Calculated properties

Formula & Case & Theory & Remark & Activation barrier [eV] & Reverse barrier (from the adsorbed products) [eV] \\
\hline
amorphous SiO2 with 4.1 OH groups per square nanometer & reaction O-H* + O-GeH3* → (O)2GeH2* + H2 (later ligand exchange; following O-H* + Ge2H6 → O-GeH3* + GeH4; the grafted Ge is bonded to one O of the surface; GeH3 = germyl), 1.45 nm² surface cell & ωB97M-V//r²SCAN+rVV10 & r2SCAN+rVV10 missed its lab check on barriers; may be largely strain; one patch of a glass that a learned potential made & 2.20 & 1.75 \\